Calculated properties

At the ωB97M-V without VV10//ωB97X-D3(BJ) level, gaseous MgEt(NH2) (name: amido(ethyl)magnesium) (remark: not checked against measurements) shows a static electronic polarizability (α_xx + α_yy + α_zz)/3 of 9.43 Å3.
According to ωB97M-V without VV10//ωB97X-D3(BJ), gaseous PbI2 (name: lead diiodide) (remark: not checked against measurements) has a static electronic polarizability (α_xx + α_yy + α_zz)/3 of 17.9 Å3.
According to ωB97M-V without VV10//ωB97X-D3(BJ), gaseous MoSF (name: fluorosulfidomolybdenum) (remark: not checked against measurements) has a static electronic polarizability (α_xx + α_yy + α_zz)/3 of 9.61 Å3.
At the ωB97M-V without VV10//ωB97X-D3(BJ) level, gaseous SnH2(NH2) (name: amidodihydridotin) (remark: not checked against measurements) shows a static electronic polarizability (α_xx + α_yy + α_zz)/3 of 8.50 Å3.
At the ωB97M-V without VV10//ωB97X-D3(BJ) level, gaseous SnHMe3 (name: hydridotrimethyltin) (remark: not checked against measurements) shows a static electronic polarizability (α_xx + α_yy + α_zz)/3 of 12.1 Å3.
At the ωB97M-V without VV10//ωB97X-D3(BJ) level, gaseous GaMe(NiPr2) (name: (diisopropylamido)(methyl)gallium) (remark: not checked against measurements) shows a static electronic polarizability (α_xx + α_yy + α_zz)/3 of 19.8 Å3.
At the ωB97M-V without VV10//ωB97X-D3(BJ) level, gaseous InCpMe2 (name: (cyclopentadienyl)dimethylindium) (remark: not checked against measurements) shows a static electronic polarizability (α_xx + α_yy + α_zz)/3 of 17.9 Å3.
At the ωB97M-V without VV10//ωB97X-D3(BJ) level, gaseous RuCpMe(CO)2 (name: dicarbonyl(cyclopentadienyl)(methyl)ruthenium) (remark: not checked against measurements) shows a static electronic polarizability (α_xx + α_yy + α_zz)/3 of 19.0 Å3.
According to ωB97M-V without VV10//ωB97X-D3(BJ), gaseous SiI2 (name: diiodosilylene) (remark: not checked against measurements) has a static electronic polarizability (α_xx + α_yy + α_zz)/3 of 15.5 Å3.
At the ωB97M-V without VV10//ωB97X-D3(BJ) level, gaseous TaCl3(OiPr) (name: trichloro(isopropoxo)tantalum) (remark: not checked against measurements) shows a static electronic polarizability (α_xx + α_yy + α_zz)/3 of 19.1 Å3.
At the ωB97M-V without VV10//ωB97X-D3(BJ) level, gaseous GaMe(tBu) (name: (tert-butyl)(methyl)gallium) (remark: not checked against measurements) shows a static electronic polarizability (α_xx + α_yy + α_zz)/3 of 15.8 Å3.
According to ωB97M-V without VV10//ωB97X-D3(BJ), gaseous WF5(NCO) (name: pentafluoro(isocyanato)tungsten) (remark: not checked against measurements) has a static electronic polarizability (α_xx + α_yy + α_zz)/3 of 10.9 Å3.